Task: estimate the r2SCAN meta-GGA result for ScPtNiGa(10-10) (P6_3mc, no. 186) (7.2-Å-thick slab).
Answer: electronic DOS in a window of about ±0.2 eV centered on the Fermi energy 0.544 states/eV per atom

Q: What does mTASK give for AcZnAsO(100) (P4/nmm, no. 129) (8.3-Å-thick slab)?
A: The electron affinity is 1.37 eV.

Task: estimate the r2SCAN meta-GGA result for CaYAgAl (F-43m, no. 216).
Answer: electronic DOS in a window of about ±0.2 eV centered on the Fermi energy 0.513 states/eV per atom and average Fermi velocity 5.724 10⁵ m/s

Task: estimate the HSE06 hybrid DFT result for a neutral Hf vacancy (V(Hf)) (site 3 of 6) in Hf6ZrCN6 (R3m, no. 160) (relative to the pure elements, supercell of 42 atoms) (remark: doubtful: it includes the strain energy of another functional's geometry).
Answer: E_f 2.14 eV

Q: What does evGW0@r2SCAN give for a sheet of Pd2Se3 (Cmcm, no. 63) (1 layer thick)?
A: The calculated electronic band gap is 1.54 eV.

Q: What does HSE06 hybrid DFT give for Zn substituting for Si (site 2 of 2) in moganite (SiO2) (C2/c) (1 in 18)?
A: The energy of substitution is 10.19 eV.

Q: What does PET-OMAD-S (machine-learned potential) give for a neutral Ti vacancy (Vac(Ti)) (next to 4 C and 2 N) in Ti3VC2N2 (P4/mmm, no. 123) (relative to the pure elements, supercell of 32 atoms)?
A: The E_f is 5.83 eV.

Q: What does GW (G0W0 from r2SCAN) give for CaBi2O6 (P-31m, no. 162)?
A: The calculated widest band gap in the vicinity of the Fermi level is 2.707 eV and the calculated energy separation between the highest filled and lowest empty states is 2.707 eV.

Q: What does WC give for TaTiPtAl3 (P6_3mc, no. 186)?
A: The electronic DOS in a window of about ±0.4 eV centered on the Fermi energy is 0.696 states/eV per atom.

Q: What does DFT (PBEsol) give for CdHgGeSe4 (I-4, no. 82)?
A: The average volume per atom is 26.0 A^3/atom.

Task: estimate the vdW-DF2 result for neutral antisite Cu on the Au sublattice (Cu(Au)) in AuCu3Sn4 (P-3m1, no. 164) (relative to the pure elements, supercell of 48 atoms) (remark: doubtful: it includes the strain energy of another functional's geometry).
Answer: E_f -0.20 eV

Q: What does mBEEF give for Pb incorporated on the Mg sublattice (Pb(Mg)) in MgGa (Cmcm, no. 63) (on 1 of 12 sublattice sites)?
A: The electronic DOS in a window of about ±0.4 eV centered on the Fermi energy is 0.307 states/eV per atom.

Q: What does r2SCAN-L give for Hf incorporated on the Ta sublattice (Hf(Ta)) (site 2 of 2) in ordered Zr0.5Ti0.5TaSi4 (Pmm2, no. 25) (on 1 of 8 sublattice sites)?
A: The electronic DOS in a window of about ±0.4 eV centered on the Fermi energy is 0.388 states/eV per atom.

Task: estimate the r2SCAN meta-GGA result for CoPt3Ni2(100) (C2/m, no. 12) (12.9-Å-thick slab).
Answer: surface energy σ 1.67 J/m²

Task: estimate the HSE06 hybrid DFT result for the (110) surface of RhNiAl2 (Fm-3m) (4.1 Å film).
Answer: calculated electronic band gap 0.00 eV

Task: estimate the DFT (PBEsol) result for Al substituting for Cd (site 1 of 3) in Cd4S3Se (Pmn21) (1 in 16).
Answer: energy of substitution -0.06 eV